DFT results

Compound	Method	E$_f$ [eV/atom]
beta-bismuth orthoniobate	SevenNet-l3i5 (machine-learned potential)	-2.1